Computed values

Crystal  Symmetry  System  Method  Remark  Electron affinity [eV]
TiSn4S5Se5  Cm  free-standing 2D crystal, 2 ML  HSE03  doubtful  5.6
(110) Ba2EuReO6 surface  Fm-3m  8.9 Å thick layer  HSE06 hybrid DFT  not the ground state; doubtful  3.2
AcLaS4  -  (010) slab, film thickness ~8 Å, plane indexed on the ordered lattice, Sc replacing the outermost Ac atoms  r2SCAN meta-GGA  -  3.6
(11-20) CsAcS2 surface  R-3m  4.4 Å thick layer  HSEsol  -  1.6